DFT results

formula  functional  remark  valence offset (film less substrate) [eV]  conduction offset (film less substrate) [eV]
orthorhombic LaAsTe(100)/rhombohedral MgTiO$_{3}$(0001) heterostructure, lattice match 2  r2SCAN+rVV10 with HSE06 band edges  -  4.54  -0.269
wurtz-stannite Cu$_{2}$CdSiSe$_{4}$(110)/tetragonal HfO$_{2}$(101) heterostructure  r2SCAN+rVV10 with HSE06 band edges  -  2.96  -1.77
tetragonal BaCu$_{2}$O$_{2}$(001)/orthorhombic BaTiO$_{3}$(100) heterostructure  r2SCAN+rVV10 with HSE06 band edges  -  1.10  0.168
hexagonal MoS$_{2}$(0001)/orthorhombic InVO$_{4}$(010) heterostructure  r2SCAN+rVV10 with HSE06 band edges  -  3.72  0.516
α-GaGeTe(0001)/tetragonal MgF$_{2}$(101) heterostructure  r2SCAN+rVV10 with HSE06 band edges  -  5.90  -2.93
cubic BaTe(100)/cubic ZnS(110) heterostructure  r2SCAN+rVV10 with HSE06 band edges  -  1.01  -0.353
P-43m Cu3TaSe4(100) on I41/a BaMoO4(001)  r2SCAN+rVV10 with HSE06 band edges  -  2.94  -0.191
P42/mnm TiO2(110) on F-43m BN(110)  r2SCAN+rVV10 with HSE06 band edges  -  -0.958  -3.38
F-43m BAs(110) on Fd-3m MgAl2O4(110)  r2SCAN+rVV10 with HSE06 band edges  -  4.29  -1.23
C2/c ZrMo2O8(11-1) on C2/m Lu2Si2O7(110)  r2SCAN+rVV10 with HSE06 band edges  -  -0.461  -2.86
trigonal CaMg$_{2}$Sb$_{2}$(0001)/rock-salt TmN(100) heterostructure  r2SCAN+rVV10 with HSE06 band edges  4f levels left out  0.785  1.02
P3121 Se(10-10) on Fd-3m Si(110), fit 2  r2SCAN+rVV10 with HSE06 band edges  -  0.0179  0.477
orthorhombic BaSi$_{2}$O$_{5}$(100)/hexagonal WSe$_{2}$(0001) heterostructure  r2SCAN+rVV10 with HSE06 band edges  -  -0.910  4.36
trigonal BaMg$_{2}$Bi$_{2}$(0001)/orthorhombic CsO(011) heterostructure  r2SCAN+rVV10 with HSE06 band edges  -  0.0918  -2.57
Ruddlesden-Popper Ca$_{3}$Ti$_{2}$O$_{7}$(100)/orthorhombic Sb$_{2}$S$_{3}$(100) heterostructure  r2SCAN+rVV10 with HSE06 band edges  -  -1.35  0.896
orthorhombic InGaN$_{2}$(100) [wurtzite (11-20)]/monoclinic InGa$_{3}$N$_{4}$(010) [wurtzite (11-20)] heterostructure  r2SCAN+rVV10 with HSE06 band edges  -  0.0867  -0.506